Calculated properties

| Crystal | Symmetry | System | Theory | Remark | Maximum host-atom displacement Δr_max [Å] |
|---|---|---|---|---|---|
| tetragonal WO₃ | P4/nmm | neutral Wᵢ, 32-atom cell | PBE | - | 0.581 |
| GaAlP2 | P3m1 | neutral H interstitial, 36-atom cell | PBEsol | - | 0.496 |
| ordered In₀.₇₅Al₀.₂₅Sb | P3m1 | neutral Alᵢ, 32-atom cell | PBEsol | - | 2.882 |
| ordered GeSe₀.₅Te₀.₅ | P3m1 | neutral v(Ge) (site 6 of 6), 36-atom cell | r2SCAN | - | 0.190 |
| VInC₂ | R3m | neutral Fᵢ, 28-atom cell | PBEsol | - | 0.276 |
| MgZnSn2O6 | R3 | neutral Zn interstitial, 40-atom cell | PBEsol | doubtful: the result may have an error that comes from the set-up or the analysis | 1.808 |
| TaWMoP3 | P3m1 | neutral H interstitial, 24-atom cell | PBEsol | - | 0.028 |
| tetragonal PdO | P42/mmc | neutral Pd interstitial, 32-atom cell | PBE | - | 1.179 |
| Al₂In₃P₃As₂ | Cm | neutral Oᵢ, 30-atom cell | PBE | - | 0.514 |
| GaInO₃ | R32 | neutral Hᵢ, 40-atom cell | PBE | - | 0.242 |
| MnSe | R-3m | neutral Seᵢ, 28-atom cell | PBEsol | - | 1.595 |
| CuBaB₂O₅ | C2 | neutral Hᵢ, 27-atom cell | PBE | - | 0.710 |
| K | Im-3m | neutral Kᵢ, 32-atom cell | PBEsol | - | 1.823 |
| TaMoSe4 | P-6m2 | neutral Cu interstitial, 24-atom cell | PBE+D3(BJ) | - | 0.217 |
| Al₂Ru | Fddd | neutral Liᵢ, 24-atom cell | r2SCAN | - | 0.330 |
| ordered Ga₀.₁₂₅Al₀.₈₇₅N | Pmm2 | neutral Hᵢ, 32-atom cell | PBEsol | - | 0.165 |
| ZnSiN2 | R3m | neutral H interstitial, 28-atom cell | PBE+D3(BJ) | - | 0.240 |
| cubic ZnTe | - | neutral Oᵢ, 32-atom cell | PBE | - | 0.509 |
| Mo₂FeAgO₈ | P2 | neutral Cuᵢ, 24-atom cell | PBE | not the ground state | 0.333 |
| AuKCl₄ | P2₁/c | neutral Auᵢ, 24-atom cell | PBE | - | 0.400 |
| FeAl6 | Cmcm | neutral B interstitial, 28-atom cell | PBEsol | - | 0.265 |
| Y₂GaN₃ | P3m1 | neutral Yᵢ, 24-atom cell | PBEsol | - | 2.019 |
| cuprite Cu₂O | - | neutral v(Cu), 24-atom cell | PBEsol | - | 0.164 |
| wadsleyite (Mg2SiO4) | Imma | neutral Li interstitial, 28-atom cell | PBEsol | - | 0.142 |
| InNa₃ | I4/mmm | neutral Nᵢ, 32-atom cell | PBEsol | - | 0.389 |
| As₂Te₃ | C2/m | neutral Teᵢ, 30-atom cell | PBE+D3(BJ) | - | 1.001 |
| ThCr2Si2-type Rh₂BaAs₂ | I4/mmm | neutral Nᵢ, 25-atom cell | PBEsol | - | 0.234 |
| Sn₆GeSi₅ | P1 | neutral Liᵢ, 24-atom cell | r2SCAN | - | 0.095 |
| TaScC₂ | R-3m | neutral Oᵢ, 28-atom cell | PBEsol | - | 0.147 |
| AgLi₂Cl₃ | Immm | neutral Fᵢ, 30-atom cell | PBEsol | - | 0.714 |
| PtCoSi₄ | R-3m | neutral Ptᵢ, 24-atom cell | PBEsol | - | 0.169 |
| RuBr₃ | P6₃/mcm | neutral Hᵢ, 24-atom cell | PBE+D3(BJ) | - | 0.173 |